a single Sb adatom on Mg(0001); r²SCAN+rVV10; distance to the nearest Mg atom (at its lowest site): 2.75 Å; height above the clean surface's outermost atom (at its lowest site): 1.90 Å; magnitude of its Hirshfeld spin moment (at its lowest site): 0.00 μB